First-principles data

## PtS2 (platinum(IV) sulfide) (space group R-3m, No. 166), chromium incorporated on the platinum sublattice (Cr_{Pt})
r2SCAN+rVV10 with HSE06 band edges results
remark: further charges may be stable
no. of unpaired electrons for defect charge -1: 3

## AgCd2AlO4 (space group I-42m, No. 121), aluminum-site vacancy (V_{Al})
r2SCAN with HSE06 band edges results
no. of unpaired electrons for defect charge +2: 1
no. of unpaired electrons for defect charge +1: 2
no. of unpaired electrons for defect charge 0: 1

## PbTiO3 (PTO) (space group C2/c, No. 15), nitrogen incorporated on the oxygen sublattice (N_{O}), site 8f at 0.1 0.44 0.92
r2SCAN with HSE06 band edges results
no. of unpaired electrons for defect charge +3: 0.00
no. of unpaired electrons for defect charge +2: 1
no. of unpaired electrons for defect charge +1: 0.00
no. of unpaired electrons for defect charge -1: 0.00

## YF3 (space group P-3c1), interstitial Y
r2SCAN with HSE06 band edges results
no. of unpaired electrons for defect charge +3: 0.00
no. of unpaired electrons for defect charge +2: 1
no. of unpaired electrons for defect charge +1: 2
no. of unpaired electrons for defect charge 0: 1
no. of unpaired electrons for defect charge -1: 0.00

## Sr2NbN3 (space group C2/c, No. 15), niobium self-interstitial (Nb_{i})
r2SCAN with HSE06 band edges results
no. of unpaired electrons for defect charge +5: 0.00
no. of unpaired electrons for defect charge +3: 0.00
no. of unpaired electrons for defect charge +2: 1
no. of unpaired electrons for defect charge 0: 1
no. of unpaired electrons for defect charge -1: 0.00

## zinc blende cadmium sulphide, titanium at an interstitial site (Ti_{i})
r2SCAN with HSE06 band edges results
remark: further charges may be stable
no. of unpaired electrons for defect charge +4: 0.00
no. of unpaired electrons for defect charge +3: 1
no. of unpaired electrons for defect charge +2: 2

## Ca5Ga6O14 (space group Cmc21), Ga on Ca's site, site 8b at 0.16 0.4 0.5
r2SCAN with HSE06 band edges results
no. of unpaired electrons for defect charge +1: 0.00
no. of unpaired electrons for defect charge 0: 1
no. of unpaired electrons for defect charge -1: 0.00

## magnesite (MgCO3) (space group R-3c), interstitial Mg
r2SCAN with HSE06 band edges results
remark: further charges may be stable
no. of unpaired electrons for defect charge +2: 0.00
no. of unpaired electrons for defect charge +1: 1
no. of unpaired electrons for defect charge 0: 0.00